aqueous conversion of [MoO3(C3H2O4)(H2O)]²⁻ (distorted octahedral, singlet, ligand bound by 2 carboxyl O) to [MoO3(C3H2O4)(H2O)]²⁻ (octahedral, singlet, ligand bound by 2 carboxyl O), ligand, in any protonation state: malonate / r²SCAN-D4/SMD//B3LYP-D4 with no outer waters (remark: not checked against measurements) / standard Gibbs free energy change at 25 °C 3.1 kJ mol⁻¹
the aqueous conversion of [Al(C2H4NO2)2(H2O)2]⁺ (octahedral, singlet, ligand bound by 2 amine N and 2 carboxyl O) to [Al(C2H4NO2)(C2H5NO2)(OH)(H2O)2]⁺ (octahedral, singlet, ligand bound by 1 amine N and 2 carboxyl O, protonated at amine N), balanced by liquid water; ligand, in any protonation state: glycinate / LC-ωPBE-D3(BJ)/SMD//B3LYP-D4 with no outer waters (remark: not checked against measurements) / standard Gibbs free energy change at 25 °C 22.5 kJ mol⁻¹
aqueous conversion of [BiF2(H2O)5]⁺ (distorted pentagonal bipyramidal, singlet) to [BiF2(H2O)4]⁺ (octahedral, singlet), reaction balanced with liquid water / LC-ωPBE-D3(BJ)/SMD//B3LYP-D4 with no outer waters (remark: not checked against measurements) / standard Gibbs free energy change at 25 °C -2.8 kJ mol⁻¹
aqueous conversion of [WOF2(OH)(H2O)2] (distorted octahedral, doublet) to [WOF2(OH)(H2O)] (trigonal bipyramidal, doublet), reaction balanced with liquid water / LC-ωPBE-D3(BJ)/SMD//B3LYP-D4 with no outer waters (remark: not checked against measurements) / standard Gibbs free energy change at 25 °C 4.8 kJ mol⁻¹
the aqueous conversion of [Co(C2H3N4)(H2O)5]⁺ (octahedral, quartet, ligand bound by 1 ring N) to [Co(C2H4N4)(OH)(H2O)4]⁺ (octahedral, quartet, ligand bound by 1 ring N, protonated at ring N), balanced by liquid water; ligand, in any protonation state: 3-amino-1,2,4-triazole / r²SCAN-D4/SMD//B3LYP-D4 with no outer waters (remark: not checked against measurements) / standard Gibbs free energy change at 25 °C 0.4 kJ mol⁻¹
aqueous conversion of [Ce(C2H3O2)(H2O)7]²⁺ (tricapped trigonal prismatic, doublet, ligand bound by 2 carboxyl O) to [Ce(C2H3O2)(H2O)7]²⁺ (dodecahedral, doublet, ligand bound by 1 carboxyl O), ligand, in any protonation state: acetate / r²SCAN-D4/SMD//B3LYP-D4 with no outer waters (remark: not checked against measurements; Ce's f orbital was held fixed, which can move it by several kJ/mol) / standard Gibbs free energy change at 25 °C 1.2 kJ mol⁻¹
aqueous conversion of [In(C2H4N4)(H2O)5]³⁺ (octahedral, singlet, ligand bound by 1 ring N, protonated at ring N) to [In(C2H4N4)(H2O)6]³⁺ (pentagonal bipyramidal, singlet, ligand bound by 1 ring N, protonated at ring N), balanced by liquid water; ligand, in any protonation state: 3-amino-1,2,4-triazole / ωB97M-V/SMD//B3LYP-D4 with 12 explicit outer waters and a learned potential's vibrations (remark: not checked against measurements; unsure by about 10 kJ/mol) / standard Gibbs free energy change at 25 °C 24.0 kJ mol⁻¹
aqueous conversion of [Co(C3H2O4)(H2O)4] (octahedral, quartet, ligand bound by 2 carboxyl O) to [Co(C3H2O4)(H2O)5] (octahedral, quartet, ligand bound by 1 carboxyl O), balanced by liquid water; ligand, in any protonation state: malonate / ωB97M-V/SMD//B3LYP-D4 with 12 explicit outer waters and a learned potential's vibrations (remark: not checked against measurements; unsure by about 10 kJ/mol) / standard Gibbs free energy change at 25 °C 6.0 kJ mol⁻¹
aqueous conversion of [CeF3(OH)]⁻ (tetrahedral, doublet) to [CeF3(OH)(H2O)2]⁻ (octahedral, doublet), reaction balanced with liquid water / PBE0-D3(BJ)/SMD//B3LYP-D4 with no outer waters (remark: not checked against measurements) / standard Gibbs free energy change at 25 °C 9.4 kJ mol⁻¹
aqueous conversion of [Zn(C3H2O4)(OH)(H2O)3]⁻ (distorted trigonal bipyramidal, singlet, ligand bound by 1 carboxyl O) to [Zn(C3H2O4)(OH)(H2O)2]⁻ (tetrahedral, singlet, ligand bound by 1 carboxyl O), balanced by liquid water; ligand, in any protonation state: malonate / PBE0-D3(BJ)/SMD//B3LYP-D4 with no outer waters (remark: not checked against measurements) / standard Gibbs free energy change at 25 °C -11.2 kJ mol⁻¹
the aqueous conversion of [BiCl2(OH)(H2O)2] (square pyramidal, singlet) to [BiCl2(OH)(H2O)] (seesaw, singlet), balanced by liquid water / ωB97M-V/SMD//B3LYP-D4 with 12 explicit outer waters and a learned potential's vibrations (remark: not checked against measurements; unsure by about 10 kJ/mol) / standard Gibbs free energy change at 25 °C 16.0 kJ mol⁻¹
aqueous conversion of [Cu(N2H4)(H2O)5]²⁺ (octahedral, doublet, ligand bound by 1 amine N) to [Cu(N2H4)(H2O)4]²⁺ (square pyramidal, doublet, ligand bound by 1 amine N), balanced by liquid water; ligand, in any protonation state: hydrazine / ωB97M-V/SMD//B3LYP-D4 with no outer waters (remark: not checked against measurements) / standard Gibbs free energy change at 25 °C 3.4 kJ mol⁻¹
aqueous conversion of [RuF3(OH)3]²⁻ (octahedral, triplet) to [RuF3(OH)3]²⁻ (octahedral, singlet) / PBE0-D3(BJ)/SMD//B3LYP-D4 with no outer waters (remark: not checked against measurements) / standard Gibbs free energy change at 25 °C 73.6 kJ mol⁻¹
aqueous conversion of [Ta(SO4)2(OH)(H2O)3] (dodecahedral, singlet, ligand bound by 4 sulfuryl O) to [Ta(HSO4)(SO4)(OH)2(H2O)2] (pentagonal bipyramidal, singlet, ligand bound by 3 sulfuryl O, protonated at sulfuryl O), balanced by liquid water; ligand, in any protonation state: sulfate / ωB97M-V/SMD//B3LYP-D4 with no outer waters (remark: not checked against measurements) / standard Gibbs free energy change at 25 °C 7.5 kJ mol⁻¹
the aqueous conversion of [Hf(C3H6NO2)(OH)3(H2O)] (distorted octahedral, singlet, ligand bound by 1 amine N and 1 carboxyl O) to [Hf(C3H7NO2)(OH)4(H2O)] (octahedral, singlet, ligand bound by 1 carboxyl O, protonated at amine N), balanced by liquid water; ligand, in any protonation state: β-alaninate / PBE0-D3(BJ)/SMD//B3LYP-D4 with no outer waters (remark: not checked against measurements) / standard Gibbs free energy change at 25 °C 4.6 kJ mol⁻¹
aqueous conversion of [Co(NH3)2(H2O)4]²⁺ (octahedral, quartet) to [Co(NH3)2(H2O)3]²⁺ (trigonal bipyramidal, quartet), reaction balanced with liquid water / r²SCAN-D4/SMD//B3LYP-D4 with no outer waters (remark: not checked against measurements) / standard Gibbs free energy change at 25 °C 9.9 kJ mol⁻¹
aqueous conversion of [VO(H3SiO4)(OH)2] (tetrahedral, singlet, ligand bound by 1 O, protonated at O ×3) to [VO2(H3SiO4)(H2O)3] (octahedral, singlet, ligand bound by 1 O, protonated at O ×3), balanced by liquid water; ligand, in any protonation state: silicate / PBE0-D3(BJ)/SMD//B3LYP-D4 with no outer waters (remark: not checked against measurements) / standard Gibbs free energy change at 25 °C 46.5 kJ mol⁻¹
the aqueous conversion of [Co(C2H6O7P2)(H2O)4] (octahedral, quartet, ligand bound by 2 phosphoryl O, protonated at alcohol O and phosphoryl O ×2) to [Co(C2H6O7P2)(H2O)5] (octahedral, quartet, ligand bound by 1 phosphoryl O, protonated at alcohol O and phosphoryl O ×2), balanced by liquid water; ligand, in any protonation state: 1-hydroxyethane-1,1-diphosphonate / r²SCAN-D4/SMD//B3LYP-D4 with no outer waters (remark: not checked against measurements) / standard Gibbs free energy change at 25 °C 6.3 kJ mol⁻¹
the aqueous conversion of [Cu(CO3)(H2O)4] (distorted octahedral, doublet, ligand bound by 2 O) to [Cu(CO3)(H2O)3] (square pyramidal, doublet, ligand bound by 2 O), balanced by liquid water; ligand, in any protonation state: carbonate / LC-ωPBE-D3(BJ)/SMD//B3LYP-D4 with no outer waters (remark: not checked against measurements) / standard Gibbs free energy change at 25 °C -12.0 kJ mol⁻¹
the aqueous conversion of [MoO(HO2)(O2)2(H2O)]⁻ (roughly pentagonal bipyramidal, singlet, ligand bound by 5 O, protonated at O) to [MoO(H2O2)(O2)2(OH)]⁻ (pentagonal bipyramidal, singlet, ligand bound by 4 O and 1 OH, protonated at O and coordinated O), balanced by liquid water; ligand, in any protonation state: peroxide / ωB97M-V/SMD//B3LYP-D4 with no outer waters (remark: not checked against measurements) / standard Gibbs free energy change at 25 °C 5.3 kJ mol⁻¹
aqueous conversion of [Cu(CN)(H2O)3] (tetrahedral, singlet, ligand bound by 1 C) to [Cu(CN)(H2O)2] (trigonal planar, singlet, ligand bound by 1 C), balanced by liquid water; ligand, in any protonation state: cyanide / ωB97M-V/SMD//B3LYP-D4 with 12 explicit outer waters and a learned potential's vibrations (remark: not checked against measurements; unsure by about 10 kJ/mol) / standard Gibbs free energy change at 25 °C 9.0 kJ mol⁻¹
aqueous conversion of [Ce(HO2)2(OH)(H2O)4] (roughly square antiprismatic, doublet, ligand bound by 2 O and 1 OH, protonated at O and coordinated O) to [Ce(HO2)2(OH)(H2O)2] (pentagonal bipyramidal, doublet, ligand bound by 2 O and 2 OH, protonated at coordinated O ×2), balanced by liquid water; ligand, in any protonation state: peroxide / ωB97M-V/SMD//B3LYP-D4 with no outer waters (remark: not checked against measurements) / standard Gibbs free energy change at 25 °C -21.6 kJ mol⁻¹
the aqueous conversion of [Co(HPO4)(H2O)5]⁺ (octahedral, singlet, ligand bound by 1 phosphoryl O, protonated at phosphoryl O) to [Co(H2PO4)(OH)(H2O)4]⁺ (octahedral, singlet, ligand bound by 1 phosphoryl O, protonated at phosphoryl O ×2), balanced by liquid water; ligand, in any protonation state: phosphate / ωB97M-V/SMD//B3LYP-D4 with 12 explicit outer waters and a learned potential's vibrations (remark: not checked against measurements; unsure by about 10 kJ/mol) / standard Gibbs free energy change at 25 °C 18.0 kJ mol⁻¹
aqueous conversion of [Mn(HO2)(OH)(H2O)4] (octahedral, sextet, ligand bound by 1 O, protonated at O) to [Mn(H2O2)(OH)2(H2O)3] (octahedral, sextet, ligand bound by 1 OH, protonated at O and coordinated O), balanced by liquid water; ligand, in any protonation state: peroxide / LC-ωPBE-D3(BJ)/SMD//B3LYP-D4 with no outer waters (remark: not checked against measurements) / standard Gibbs free energy change at 25 °C -4.7 kJ mol⁻¹
aqueous conversion of [Cu(NH3)2(OH)(H2O)2]⁺ (square pyramidal, doublet) to [Cu(NH3)2(OH)(H2O)]⁺ (square planar, doublet), reaction balanced with liquid water / r²SCAN-D4/SMD//B3LYP-D4 with no outer waters (remark: not checked against measurements) / standard Gibbs free energy change at 25 °C -1.1 kJ mol⁻¹
the aqueous conversion of [Hf(C6H4O2)(OH)3(H2O)]⁻ (distorted octahedral, singlet, ligand bound by 2 phenolic O) to [Hf(C6H4O2)(OH)3]⁻ (trigonal bipyramidal, singlet, ligand bound by 2 phenolic O), balanced by liquid water; ligand, in any protonation state: catecholate / LC-ωPBE-D3(BJ)/SMD//B3LYP-D4 with no outer waters (remark: not checked against measurements) / standard Gibbs free energy change at 25 °C 9.3 kJ mol⁻¹
aqueous conversion of [Ce(H2O)8]³⁺ (square antiprismatic, doublet) to [Ce(H2O)7]³⁺ (capped octahedral, doublet), reaction balanced with liquid water / LC-ωPBE-D3(BJ)/SMD//B3LYP-D4 with no outer waters (remark: not checked against measurements) / standard Gibbs free energy change at 25 °C 4.2 kJ mol⁻¹
the aqueous conversion of [MoO2(H3SiO4)(OH)(H2O)2] (distorted octahedral, singlet, ligand bound by 1 O, protonated at O ×3) to [MoO2(H3SiO4)(OH)] (tetrahedral, singlet, ligand bound by 1 O, protonated at O ×3), balanced by liquid water; ligand, in any protonation state: silicate / ωB97M-V/SMD//B3LYP-D4 with no outer waters (remark: not checked against measurements) / standard Gibbs free energy change at 25 °C -11.3 kJ mol⁻¹
aqueous conversion of [TiOF2(OH)2]²⁻ (square pyramidal, singlet) to [TiF2(OH)4]²⁻ (octahedral, singlet), reaction balanced with liquid water / ωB97M-V/SMD//B3LYP-D4 with 12 explicit outer waters and a learned potential's vibrations (remark: not checked against measurements; unsure by about 10 kJ/mol) / standard Gibbs free energy change at 25 °C 16.0 kJ mol⁻¹
aqueous conversion of [In(HPO4)(H2O)5]⁺ (octahedral, singlet, ligand bound by 1 phosphoryl O, protonated at phosphoryl O) to [In(HPO4)(H2O)4]⁺ (octahedral, singlet, ligand bound by 2 phosphoryl O, protonated at phosphoryl O), balanced by liquid water; ligand, in any protonation state: phosphate / r²SCAN-D4/SMD//B3LYP-D4 with no outer waters (remark: not checked against measurements) / standard Gibbs free energy change at 25 °C 20.4 kJ mol⁻¹
the aqueous conversion of [Sb(HPO4)(OH)2(H2O)]⁻ (seesaw, singlet, ligand bound by 1 phosphoryl O, protonated at phosphoryl O) to [Sb(HPO4)(OH)2]⁻ (trigonal pyramidal, singlet, ligand bound by 1 phosphoryl O, protonated at phosphoryl O), balanced by liquid water; ligand, in any protonation state: phosphate / LC-ωPBE-D3(BJ)/SMD//B3LYP-D4 with no outer waters (remark: not checked against measurements) / standard Gibbs free energy change at 25 °C -8.6 kJ mol⁻¹
the aqueous conversion of [Sr(C2H4O7P2)(H2O)5]²⁻ (distorted square antiprismatic, singlet, ligand bound by 1 alcohol OH and 2 phosphoryl O, protonated at coordinated alcohol O) to [Sr(C2H4O7P2)(H2O)3]²⁻ (octahedral, singlet, ligand bound by 3 phosphoryl O, protonated at alcohol O), balanced by liquid water; ligand, in any protonation state: 1-hydroxyethane-1,1-diphosphonate / ωB97M-V/SMD//B3LYP-D4 with no outer waters (remark: not checked against measurements) / standard Gibbs free energy change at 25 °C 12.6 kJ mol⁻¹